First-principles data

monoclinic Cu3PtZn (C2/c) / r2SCAN-L (remark: doubtful: it includes the strain energy of another functional's geometry) / formation energy from the elements -0.18 eV/atom
orthorhombic CrCo5 (Amm2) / MACE-MPA-0 (machine-learned potential) / formation energy from the elements 0.05 eV/atom
Mn3Fe4 (I4/mmm) / DFT (PBEsol) / formation energy from the elements 0.06 eV/atom
tetragonal DyAu2Al2 (P4/nmm) / r2SCAN meta-GGA / formation energy from the elements -0.77 eV/atom
monoclinic VCl3 (C2/m), sheet, 1L / r2SCAN+D3(BJ) (remark: doubtful) / formation energy from the elements -1.60 eV/atom
RbK3C4O4 (Amm2) / DFT (PBEsol) / formation energy from the elements -0.86 eV/atom
orthorhombic Ta6Mo2W3Co (Immm) / r2SCAN meta-GGA / formation energy from the elements -0.10 eV/atom
orthorhombic Rh5NiAl6 (Immm) / DFT-LDA (remark: doubtful: it includes the strain energy of another functional's geometry) / formation energy from the elements -0.99 eV/atom
cubic SrNiSi (P213) / DFT-LDA (remark: doubtful: it includes the strain energy of another functional's geometry) / formation energy from the elements -0.59 eV/atom
rhombohedral BaPdInGa (R3m) / r2SCAN meta-GGA / formation energy from the elements -0.61 eV/atom
orthorhombic LaNi3PtGa6 (Amm2) / SevenNet-0 (machine-learned potential) / formation energy from the elements -0.58 eV/atom
tetragonal TaMnPt2 (I4/mmm) / DFT (PBEsol) / formation energy from the elements -0.58 eV/atom
tetragonal Y2SbTe (P4/mmm) / DFT (PBEsol) / formation energy from the elements -1.34 eV/atom
tetragonal Rb2TeBr4I2 (I4/m) / r2SCAN meta-GGA / formation energy from the elements -1.22 eV/atom
chalcopyrite CuInSe2 (I-42d) / BLYP (remark: doubtful: it includes the strain energy of another functional's geometry) / formation energy from the elements -0.46 eV/atom [measured: formation enthalpy -200 kJ/mol, or -0.52 eV/atom]
tetragonal Pd2Zn5 (P4/mbm) / r2SCAN meta-GGA / formation energy from the elements -0.33 eV/atom
Ca2CdAsSb (Cmc21) / DFT (PBEsol) / formation energy from the elements -0.88 eV/atom
monoclinic BaAgBiS3 (P21/m) / PET-OMAD-S+D3(BJ) (machine-learned potential) / formation energy from the elements -1.03 eV/atom
orthorhombic Sr12Ag2MgIn (Cmmm) / r2SCAN meta-GGA / formation energy from the elements -0.12 eV/atom
monoclinic Ti3Co3Pt2Al2 (C2/m) / r2SCAN meta-GGA / formation energy from the elements -0.73 eV/atom
tetragonal Sr4CaZn (P4/mmm) / r2SCAN meta-GGA / formation energy from the elements -0.05 eV/atom
Ta5Se4 (I4/m) / r2SCAN meta-GGA / formation energy from the elements -0.54 eV/atom
tetragonal Sc5IrPt4 (P4/mmm) / DFT (PBEsol) / formation energy from the elements -1.17 eV/atom
RbCuMnTeS (C2221) / DFT-LDA (remark: not the ground state; doubtful: it includes the strain energy of another functional's geometry) / formation energy from the elements -0.42 eV/atom
Ba2Sr2Se3Te (I4/mmm) / DFT (PBEsol) / formation energy from the elements -1.92 eV/atom
V5IrGa2 (I4/mmm) / HSE06 hybrid DFT (remark: doubtful: it includes the strain energy of another functional's geometry) / formation energy from the elements -0.28 eV/atom
Ga4B2P4SbAs (C222) / DFT-LDA (remark: doubtful: it includes the strain energy of another functional's geometry) / formation energy from the elements -0.08 eV/atom
IrCo4Al5 (Cmmm) / DFT-LDA (remark: doubtful: it includes the strain energy of another functional's geometry) / formation energy from the elements -0.71 eV/atom
ZrTiSn (P4/nmm) / r2SCAN+SOC / formation energy from the elements -0.51 eV/atom
monoclinic K4InBr2Cl3 (C2/m) / DFT-LDA (remark: doubtful: it includes the strain energy of another functional's geometry) / formation energy from the elements -1.79 eV/atom
orthorhombic TaTi4Pt3 (Cmmm) / vdW-DF3-opt2 (remark: doubtful: it includes the strain energy of another functional's geometry) / formation energy from the elements -0.67 eV/atom
trigonal InMnGaF6 (P312) / r2SCAN+rVV10 (remark: doubtful: it includes the strain energy of another functional's geometry) / formation energy from the elements -2.65 eV/atom